{"compound": "SrBe₂F₆", "space_group": "#5", "method": "r2SCAN meta-GGA", "density [g/cm³]": 3.20, "energy above competing phases [meV/atom]": 62, "cohesive energy [eV/atom]": 5.35}
{"compound": "Ba₂BiTaO₆", "space_group": "#148", "method": "r2SCANh", "formation energy [eV/atom]": -2.76}
{"compound": "CaLu2O4", "space_group": "Fd-3m", "method": "r2SCAN meta-GGA", "bulk modulus [GPa]": 130, "shear modulus [GPa]": 52, "Young's modulus [GPa]": 137}
{"compound": "HeCs₂SiF₆", "space_group": "#164", "method": "r2SCAN0", "formation energy [eV/atom]": -3.12}
{"compound": "Np₂Ni₂Sn", "space_group": "#127", "method": "r2SCAN meta-GGA", "shear modulus [GPa]": 33, "Young's modulus [GPa]": 88}
{"compound": "SrBiO2Cl", "space_group": "I41/amd", "method": "r2SCAN+rVV10", "density [g/cm³]": 6.06, "energy above competing phases [meV/atom]": 34, "cohesive energy [eV/atom]": 4.56}
{"compound": "Rb₅GaSe₄", "space_group": "#36", "system": "spin-restricted", "method": "DFT (PBE)", "density [g/cm³]": 3.31, "cohesive energy [eV/atom]": 2.76}
{"compound": "LiBeF₃ (lithium trifluoroberyllate)", "space_group": "#62", "method": "r2SCAN meta-GGA", "shear modulus [GPa]": 63.4, "Young's modulus [GPa]": 161}
{"compound": "K₂HfF₆ (potassium fluorohafnate)", "space_group": "#164", "method": "HSE06 hybrid DFT", "calculated least direct gap [eV]": 9.33, "density [g/cm³]": 4.14, "expt.": "K2HfF6 (C2/c): density = 4.76 g/cm³"}
{"compound": "LiScO2", "space_group": "I41/amd", "method": "derived from G0W0 with the Bethe-Salpeter equation (from r2SCAN)", "calculated mismatch between the optical gap and 5.2 eV [eV]": 1.06}
{"compound": "K₂ScCrF₆", "space_group": "#225", "method": "r2SCAN+U", "formation energy [eV/atom]": -3.18}
{"compound": "(C₂H₃N)₂(Br₂)", "space_group": "#12", "method": "DD-RSH-CAM with spin-orbit coupling", "calculated band gap [eV]": 6.15}
{"compound": "MnF3", "space_group": "P6/m", "method": "r2SCAN+U", "density [g/cm³]": 2.97, "energy above competing phases [meV/atom]": 17, "expt.": "MnF3 (triclinic, distorted rhombohedral, P-1): density = 3.66 g/cm³ (powder, X-ray diffraction)"}
{"compound": "Mn3Rh4Bi", "space_group": "R-3m", "system": "transition: Curie", "method": "r2SCAN linear response, Monte Carlo", "Curie temperature by linear response [K]": 612}
{"compound": "MgOsGe₂", "space_group": "#63", "method": "r2SCAN meta-GGA", "volume [Å³/atom]": 15.9}
{"compound": "2H-silicon carbide", "method": "r2SCAN meta-GGA", "calculated band gap [eV]": 2.65, "expt.": "band gap = 3.2 eV (2H)"}
{"compound": "KTiO₂", "space_group": "#82", "method": "r2SCAN+U", "density [g/cm³]": 3.02, "energy above competing phases [meV/atom]": 107}
{"compound": "TiOS", "space_group": "#129", "method": "r2SCAN+rVV10", "volume [Å³/atom]": 11.7}
{"compound": "α-MnS", "space_group": "Fm-3m", "method": "r2SCAN, fully quasi-harmonic", "mean linear thermal expansion at 300 K in the full quasi-harmonic approximation by r2SCAN [10⁻⁶/K]": 15.7}
{"compound": "BaSeF", "space_group": "#12", "method": "r2SCAN+rVV10", "calculated band gap [eV]": 1.99}
{"compound": "TiNi₂P₂", "space_group": "#164", "method": "r2SCAN+rVV10", "formation energy [eV/atom]": -0.87}
{"compound": "BiFeO₃ (BFO)", "space_group": "#148", "method": "r2SCAN+U", "density [g/cm³]": 6.66, "energy above competing phases [meV/atom]": 72, "expt.": "BiFeO3 (rhombohedral R3c): density = 8.33 g/cm³ (powder, X-ray density, XRD Rietveld)"}
{"compound": "ScPt₂Al₂", "space_group": "#164", "method": "the learned potential PET-MAD, at its own relaxed structure and not DFT's", "volume in a learned potential, at its own relaxed structure [Å³ per atom]": 17.59, "formation energy in a learned potential, at its own relaxed structures [eV per atom]": -1.112, "energy above rivals in a learned potential, at its own relaxed structures [meV per atom]": 94}
{"compound": "MnTcO₃", "space_group": "#148", "method": "r2SCAN+U", "volume [Å³/atom]": 11.3}